Compound	Theory	Remark	Log10 of the forward rate constant in s⁻¹ (200 °C)	Log10 of the forward rate constant in s⁻¹ (300 °C)	Log10 of the forward rate constant in s⁻¹ (400 °C)	Log10 of the backward rate constant in s⁻¹ (300 °C, per site at unit coverages)	Log10 of the reaction probability per collision from the gas (300 °C)
the reaction SiCl3CH3* → SiCl2CH3* + Cl* on Si-terminated PtSi(011) (axes b < a < c)	harmonic transition-state theory on optB88-vdW//rev-vdW-DF2	the same calculation in rev-vdW-DF2 missed its lab check on barriers	4.5	5.9	6.8	-5.6	-6.0